Computed values

layered hexagonal (held flat) Zn0.67Mg0.33O with Se on 4.17% of the anion sites, stress-free, one quasi-random Zn32Mg16O46Se2 cell / r2SCAN+rVV10 / crystal volume per cation-sublattice site 23.07 Å3 / unit-cell c/a ratio 1.287
antipolar orthorhombic Pbca Hf0.5Zr0.5O2 with a zinc cation fraction of 3.12% and a compensating oxygen-vacancy concentration of 1.56% of O sites, clamped to the polar phase's (111) plane at +2% biaxial strain, in its own lowest orientation, one quasi-random Zr16Hf15ZnO63 cell / r2SCAN+rVV10 / crystal volume per cation-sublattice site 34.22 Å3 / average in-plane stress (positive = tensile, negative = compressive) 8.4 GPa
Al0.75Sc0.25N with dual cation substitution by Mg (8.33%) and Ti (8.33%) in the layered-hexagonal (h-BN-type) phase, layers held planar, stress-free, one quasi-random Al28Sc12Ti4Mg4N48 cell / r2SCAN+rVV10 / crystal volume per cation-sublattice site 21.80 Å3 / unit-cell c/a ratio 1.248
antipolar orthorhombic Pbca HfO2 with a magnesium cation fraction of 6.25% and a compensating oxygen-vacancy concentration of 3.12% of O sites, clamped to the polar phase's (001) plane at -2% biaxial strain, in its own lowest orientation, one quasi-random Hf30Mg2O62 cell / r2SCAN+rVV10 / crystal volume per cation-sublattice site 32.69 Å3 / average in-plane stress (positive = tensile, negative = compressive) -0.9 GPa
wz-GaN:Ca,Si with 16.7% Ca and 16.7% Si as percentages of all cation sites, (0001) film at +2% biaxial strain, one quasi-random Ga32Ca8Si8N48 cell, lowest unconstrained path found for polarization reversal in 48 formula units / r2SCAN+rVV10 / VTS per cation 24.32 Å3 / transition-state c/a ratio 1.566 / calculated band gap (at the transition state) 1.6 eV
wurtzite ZnO with Na on 8.33% of the cation sites and compensating vacancies on 4.17% of the O sites, stress-free, one quasi-random Zn44Na4O46 cell, uniform polarization reversal through the layered hexagonal structure / r2SCAN+rVV10 / VTS per cation 22.81 Å3 / transition-state c/a ratio 1.288 / calculated band gap (at the transition state) 1.0 eV
polar orthorhombic (Pca21) Hf0.5Zr0.5O2 with Cr on 12.5% of the cation sites and compensating vacancies on 3.12% of the O sites, stress-free, one quasi-random Hf14Zr14Cr4O62 cell, uniform polarization reversal with oxygen crossing the cation planes, through Pbcm / r2SCAN+rVV10 / VTS per cation 32.02 Å3 / calculated band gap (at the transition state) 1.8 eV
ZrO2:Ti (Pca2₁, Ti on 12.5% of cation sites), (001) film at 0% biaxial strain, one quasi-random Zr28Ti4O64 cell, uniform polarization reversal with oxygen crossing the cation planes, through Pbcm / r2SCAN+rVV10 / VTS per cation 32.66 Å3 / calculated band gap (at the transition state) 3.4 eV
wz-ZnO with a cation-site Co concentration of 16.7%, stress-free, one quasi-random Zn40Co8O48 cell, lowest unconstrained path found for polarization reversal in 48 formula units / r2SCAN+rVV10 / VTS per cation 23.89 Å3 / transition-state c/a ratio 1.603
yttrium-substituted HfO2 in the ferroelectric o-phase (Pca21) with a cation doping level of 6.25%, a compensating vacancy concentration of 1.56% of O sites and sequential dopant filling of adjacent (001) cation layers, stress-free, Hf30Y2O63 cell, uniform polarization reversal through the tetragonal structure / r2SCAN+rVV10 / VTS per cation 33.42 Å3 / calculated band gap (at the transition state) 4.3 eV
w-Zn0.67Mg0.33O with 4.17% Ce and 4.17% compensating vacancies on the cation sublattice, stress-free, one quasi-random Zn28Mg16Ce2O48 cell, lowest unconstrained path found for polarization reversal in 48 formula units / r2SCAN+rVV10 / VTS per cation 23.02 Å3 / transition-state c/a ratio 1.332 / calculated band gap (at the transition state) 1.6 eV
B3 (zinc blende) AlN with 4.17% of the anion sites substituted by As, stress-free, Al48N46As2 cell / r2SCAN+rVV10 / crystal volume per cation-sublattice site 21.53 Å3
rock salt AlN with Sr on 8.33% of the cation sites and Sn on 8.33% of the cation sites, stress-free, one quasi-random Al40Sr4Sn4N48 cell / r2SCAN+rVV10 / crystal volume per cation-sublattice site 18.91 Å3
orthorhombic Pbca (antipolar) HfO2 doped with Sr at a 3.12% cation-site fraction and O-deficient through 1.56% compensating and 3.12% uncompensated O-site vacancies, stress-free, one quasi-random Hf31SrO61 cell / r2SCAN+rVV10 / crystal volume per cation-sublattice site 33.08 Å3
t-HfO2 (space group P42/nmc) with 1.56% of the anion sites occupied by S, stress-free, Hf32O63S cell / r2SCAN+rVV10 (remark: the tetragonal cell is distorted, and is tetragonal only on average) / crystal volume per cation-sublattice site 33.90 Å3